{"compound": "ZrHf5N6", "space_group": "P2/m, #10", "system": "uniaxially strained by -1% along [010]", "method": "DFT (r2SCAN)", "longest N–neighbour distance in the first coordination sphere [Å]": 2.317, "average Poisson strain [%]": 0.288}
{"compound": "ScInN2", "space_group": "C2/m", "system": "+1.5% biaxial strain in the (001) plane", "method": "DFT (LDA)", "longest N–neighbour distance in the first coordination sphere [Å]": 2.345, "out-of-plane strain ε⊥ for the (001) orientation [%]": -0.930}
{"compound": "Sn3Si3N8", "space_group": "Pm, #6", "system": "under biaxial strain of -1.2% in the (010) plane", "method": "DFT (r2SCAN)", "longest N–neighbour distance in the first coordination sphere [Å]": 2.018}
{"compound": "Zr2HfN3", "space_group": "P2/m, #10", "system": "under biaxial strain of -1.5% in the (001) plane", "method": "DFT-PBE", "longest N–neighbour distance in the first coordination sphere [Å]": 2.310, "out-of-plane strain ε⊥ for the (001) orientation [%]": 1.298}
{"compound": "Ti3Zr2HfN6", "space_group": "C2/m, #12", "system": "under biaxial strain of -1.5% in the (001) plane", "method": "DFT (r2SCAN)", "longest N–neighbour distance in the first coordination sphere [Å]": 2.241, "out-of-plane strain ε⊥ for the (001) orientation [%]": 0.987}
{"compound": "α-TiNBr", "system": "uniaxially strained by -1.5% along [001]", "method": "PBE+D3(BJ)", "longest N–neighbour distance in the first coordination sphere [Å]": 2.006, "average Poisson strain [%]": 0.090}
{"compound": "WVN2", "space_group": "Imm2, #44", "system": "uniaxially strained by -1% along [100]", "method": "DFT (r2SCAN)", "longest N–neighbour distance in the first coordination sphere [Å]": 2.135, "average Poisson strain [%]": 0.199}
{"compound": "W3TaC2N2", "space_group": "Pmm2, #25", "system": "under biaxial strain of +1% in the (001) plane", "method": "DFT-PBEsol", "longest N–neighbour distance in the first coordination sphere [Å]": 2.227, "out-of-plane strain ε⊥ for the (001) orientation [%]": -0.527}
{"compound": "AlScN2", "space_group": "C2/m, #12", "system": "uniaxially strained by -2% along [001]", "method": "DFT-PBEsol", "longest N–neighbour distance in the first coordination sphere [Å]": 2.203, "average Poisson strain [%]": 0.414}
{"compound": "Al2AsN", "space_group": "Cm, #8", "system": "under biaxial strain of +1% in the (010) plane", "method": "DFT (r2SCAN)", "longest N–neighbour distance in the first coordination sphere [Å]": 2.075, "out-of-plane strain ε⊥ for the (010) orientation [%]": -0.619}
{"compound": "Ti2CN", "space_group": "Pmmn, #59", "system": "uniaxially strained by -0.8% along [100]", "method": "DFT-PBEsol", "longest N–neighbour distance in the first coordination sphere [Å]": 2.134, "average Poisson strain [%]": 0.169}
{"compound": "Hf2Zr3TiN6", "space_group": "Cm", "system": "+0.5% biaxial strain in the (001) plane", "method": "DFT-PBEsol", "longest N–neighbour distance in the first coordination sphere [Å]": 2.314, "out-of-plane strain ε⊥ for the (001) orientation [%]": -0.307}
{"compound": "Pb2SiN2Cl2", "space_group": "C2/m, #12", "system": "at 4 GPa", "method": "rVV10", "longest N–neighbour distance in the first coordination sphere [Å]": 1.665, "volumetric strain [%]": -12.54}
{"compound": "In2GaAl3N6", "space_group": "Cm", "system": "+1.5% biaxial strain in the (001) plane", "method": "DFT-PBEsol", "longest N–neighbour distance in the first coordination sphere [Å]": 2.171, "out-of-plane strain ε⊥ for the (001) orientation [%]": -1.256}
{"compound": "Ta3N5", "space_group": "Imm2", "system": "-1.5% biaxial strain in the (001) plane", "method": "DFT (r2SCAN)", "longest N–neighbour distance in the first coordination sphere [Å]": 2.313, "out-of-plane strain ε⊥ for the (001) orientation [%]": 0.690}
{"compound": "Al4Ti8CN3", "space_group": "P2/m, #10", "system": "under biaxial strain of +3% in the (001) plane", "method": "DFT-PBE", "longest N–neighbour distance in the first coordination sphere [Å]": 2.114, "out-of-plane strain ε⊥ for the (001) orientation [%]": -1.823}
{"compound": "Mg2GeSiN4", "space_group": "Pc, #7", "system": "uniaxially strained by +1.2% along [100]", "method": "DFT-PBEsol", "longest N–neighbour distance in the first coordination sphere [Å]": 2.123, "average Poisson strain [%]": -0.253}
{"compound": "orthorhombic ZnSiN2", "system": "uniaxially strained by +0.5% along [100]", "method": "DFT (r2SCAN)", "longest N–neighbour distance in the first coordination sphere [Å]": 1.753, "average Poisson strain [%]": -0.118}
{"compound": "YSc2In2N5", "space_group": "Immm", "system": "-1% biaxial strain in the (100) plane", "method": "DFT-PBEsol", "longest N–neighbour distance in the first coordination sphere [Å]": 2.336, "out-of-plane strain ε⊥ for the (100) orientation [%]": 0.550}
{"compound": "BN", "space_group": "Fmm2, #42", "system": "at 1 GPa", "method": "rev-vdW-DF2", "longest N–neighbour distance in the first coordination sphere [Å]": 1.448, "volumetric strain [%]": -2.585}
{"compound": "HfZr2TiN4", "space_group": "Pmm2", "system": "+2% biaxial strain in the (001) plane", "method": "DFT (r2SCAN)", "longest N–neighbour distance in the first coordination sphere [Å]": 2.314, "out-of-plane strain ε⊥ for the (001) orientation [%]": -1.048}
{"compound": "InGaN2", "space_group": "Cm", "system": "+3% uniaxial strain along [001]", "method": "DFT-PBEsol", "longest N–neighbour distance in the first coordination sphere [Å]": 2.191, "average Poisson strain [%]": -0.663}
{"compound": "InSc6N7", "space_group": "Immm, #71", "system": "at 9 GPa", "method": "DFT (LDA)", "longest N–neighbour distance in the first coordination sphere [Å]": 2.271, "volumetric strain [%]": -3.672}
{"compound": "Ti2N2O", "space_group": "Cc, #9", "system": "under biaxial strain of -3.6% in the (001) plane", "method": "DFT-PBE", "longest N–neighbour distance in the first coordination sphere [Å]": 2.292, "out-of-plane strain ε⊥ for the (001) orientation [%]": 3.146}